Within HSE06//r2SCAN+rVV10, the reaction HBr(g) → HBr(surface, split or whole) on initially bare (10-10)-oriented GaN after a surface uptake of 1.0 × 10¹⁴ HBr/cm² (0.99 nm^2 surface supercell) (remark: not checked against measurements) is found to have a mean reaction energy between zero coverage and this coverage of -3.06 eV.

Within DFT (PBEsol), wurtzite Zn₀.₆₇Mg₀.₃₃O:Sc with 8.33% cation-site substitution and 4.17% of cation sites vacant for charge compensation (zero pressure, single Zn₂₆Mg₁₆Sc₄O₄₈ SQS realization, uniform (no nucleation or domain walls) switching through the layered hexagonal structure) (remark: not checked against measurements) is found to have a polarisation switching barrier of 19.1 meV per formula unit and an energy of the polarization-reversed state with respect to the starting state, for a fixed dopant arrangement of 12.5 meV per formula unit.

P dopant on the Si sublattice at the C-core Lomer dislocation (pure edge) in cubic SiC (#216) (Burgers vector 1/2⟨110⟩, line along ⟨110⟩, glide plane (001), core structure: 5/7 ring, one defect per 12.3 Å of line) was studied in r2SCAN meta-GGA (remark: this method missed its lab check in Si; the crystal between the cell's cores is strongly sheared), where its segregation energy to the dislocation for charge state +1, sign chosen so that positive means attraction equals 0.65 eV.

the gas-phase protolysis NiCp(NO) + HCOOH → Ni(HCOO)(NO) + CpH was studied in transition-state theory with Eckart tunneling on PW6B95-D3(BJ)//ωB97X-D3(BJ) (remark: the same calculation in ωB97M-V missed its lab check on rates; spin-contaminated; part of the path wasn't followed, so the barrier may be higher), where its log₁₀ of the rate coefficient in cm³ molecule⁻¹ s⁻¹ at 100 °C in the high-pressure limit equals -24.5, its log₁₀ of the rate coefficient in cm³ molecule⁻¹ s⁻¹ at 200 °C in the high-pressure limit equals -22.1, its log₁₀ of the rate coefficient in cm³ molecule⁻¹ s⁻¹ at 300 °C in the high-pressure limit equals -20.5 and its log₁₀ of the rate coefficient in cm³ molecule⁻¹ s⁻¹ at 400 °C in the high-pressure limit equals -19.4.

Within ωB97M-V/C-PCM//B3LYP-D4, the wet-etch step in which aqueous NH₂O⁻ breaks the Ge-Si bond of the SiGe cluster model GeH(SiH₃)(OH)-SiH₃ (3 more waters included explicitly, 1 mol dm⁻³ etchant, proceeds directly with no adduct) (remark: this method missed its lab check; ωB97M-V's barriers for Ge and SiGe are far above those from measured etch rates) is found to have a largest free energy barrier at 25 °C measured from the reactants or any preceding minimum of 79.6 kJ mol⁻¹ and a decadic logarithm of the Eyring–Polanyi rate per bond in s⁻¹ at 25 °C with etchant at 1 mol dm⁻³ of -1.1.

gaseous CF3COMe (name: 1,1,1-trifluoroacetone) was studied in G0W0@ωB97X-D3(BJ)//ωB97X-D3(BJ) (remark: not checked against measurements), where its ionisation energy of occupied level 11, counted from the highest, degenerate levels grouped equals 20.7 eV, its ionisation energy of occupied level 12, counted from the highest, degenerate levels grouped equals 21.5 eV, its ionisation energy of occupied level 13, counted from the highest, degenerate levels grouped equals 24.2 eV, its ionisation energy of occupied level 14, counted from the highest, degenerate levels grouped equals 25.6 eV, its ionisation energy of occupied level 15, counted from the highest, degenerate levels grouped equals 33.5 eV and its ionisation energy of occupied level 16, counted from the highest, degenerate levels grouped equals 38.7 eV.

Ru substituting for Si at the (103)[010] symmetric tilt grain boundary in C11b WSi2 (one solute atom per 1.00 nm²) was studied in DFT (PBEsol) (remark: not checked against measurements; the solute relaxes over 1 Å off that site), where its impurity segregation energy at the most favourable site with respect to a substitutional lattice site in bulk WSi₂ (negative = exothermic) equals -1.78 eV.

HCOOH* dissociation to HCOO* and H* on Ru(0001) with 1.9 preadsorbed methylcyclopentadienyl groups per nm² (cell cross-section 1.59 nm^2) was studied in RPBE//rev-vdW-DF2, where its transition-state energy relative to the adsorbed reactant equals 0.19 eV and its Ea of the reverse step, with the products adsorbed apart as the reference equals 1.24 eV.